[DFT (LDA)] monoclinic Mo2S3Se (Pm, #6), nanosheet, number of layers: 1 (remark: doubtful): ionization potential = 5.63 eV
[r2SCAN+D3(BJ)] trigonal hafnium titanium selenide HfTiSe4 (P-3m1, #164), Bi_Se center (next to 3 Ti), sublattice concentration 1/16: lattice constant a = 3.654 Å, lattice constant c = 12.35 Å, mean distance from the doped site to its 3 nearest neighbours = 2.928 Å, change in volume per atom = 1.319 %
[DFT-PBEsol] Fe4Ni, (100) film, about 12 Å thick ({211} on the underlying cubic axes), with Ru for the outermost Fe: density of states within about 0.2 eV of the Fermi level = 1.410 states/eV per atom, spin polarisation near the Fermi level = -1.01 %, largest spin moment on one atom = 2.408 μB
[LDA (VWN)] rhombohedral iron chloride FeCl2 (R-3m, #166), nanosheet, 2 layers thick: computed band gap = 0.00 eV
[GW (G₀W₀@PBEsol)] Ba2S3 (I41md): computed band gap = 2.97 eV
[EAM (force field)] 4H-Ag (0001), thickness t = 7.0 Å: surface energy = 0.62 J/m2 [observed: Ag (Fm-3m): mean surface energy = 1.13 J/m²]
[PET-OMat-S (machine-learned potential)] ZnHgS2 (Cm): formation energy = -0.46 eV/atom
[DFT-r2SCAN] monoclinic hafnium zirconium molybdenum nitride Hf2Zr3MoN6 (Pm, #6), neutral O_i center, 24-atom supercell, referenced to the pure elements (remark: doubtful: it includes the strain energy of another functional's geometry): formation energy = -0.76 eV
[DFT-PBEsol] monoclinic Sn2SiGe3 (010) (Cm, #8), 4.2-Å-thick slab passivated with hydrogen: distance between the film's outermost nuclei other than H = 2.280 Å, shortest distance between two atoms other than H = 2.392 Å
[MACE-MPA-0 (machine-learned potential)] trigonal indium gallium nitride InGa7N8 (P3m1, #156), neutral In_Ga center (site 7 of 7), 48-atom supercell, referenced to the pure elements: formation energy = 1.28 eV
[DFT-r2SCAN] triclinic yttrium indium gallium nitride Y2InGa9N12 (P1, #1): formation energy = -0.69 eV/atom
[PET-OMAD-S+D3(BJ) (machine-learned potential)] Cs2Pb2Br3Cl3 (Fmmm) (remark: doubtful: the cell and its end members may not have kept one structure): energy of mixing from CsPbBr3 and CsPbCl3 in the Pm-3m structure = 1.428 meV/atom